Within r²SCAN, MnFe3Co2 (Cmmm) is found to have a cell length a of 4.090 angstrom, a b-axis lattice constant of 12.09 angstrom, a c-axis lattice parameter of 2.835 angstrom, a crystal density of 8.062 g/cm³, a nearest-neighbor distance averaged over all atoms of 2.447 angstrom and a shortest interatomic distance of 2.429 angstrom.

Within r²SCAN, the (010) ScPtGa surface (Pnma, orthorhombic) (4.3 Å film) is found to have an E_surf of 1.61 J/m2.

Within vdW-DF-cx, V_Fe^{0} in ZrFeCo4 (F-43m, cubic) (24-atom cell) is found to have a density of states N(E) averaged over approximately EF ± 0.4 eV of 1.318 states/eV per atom, a spin polarization near EF of -61.05 %, a M_tot per cell of 27.5 μ_B and a max. atomic spin moment ms of 2.839 μ_B.

Ir_Ru^{0} in VRuIr6 (P4/mmm, tetragonal) (32-atom cell, from the pure elements) was studied in LDA (remark: doubtful: it includes the strain energy of another functional's geometry), where its ΔEf equals 0.07 eV.